Computed values

RuCoNiSi6 (P3m1)
functional: r2SCAN+rVV10
calculated band gap: 0.00 eV